Computed values

TiAgF6 (titanium silver fluoride) (P-1) (+1.5% biaxial strain parallel to (001), zero out-of-plane strain) was studied in HISS, where its highest spin magnetic moment among all atomic sites equals 0.768 μB, its E_strained − E_unstrained equals 0.489 meV/atom and its avg. in-plane stress (+ = tension) equals 0.192 GPa.
Within SOGGA, NbAg2Cu (P4/mmm) (on the lattice of NbRu2Cu) is found to have a highest spin magnetic moment among all atomic sites of 0.000 μB.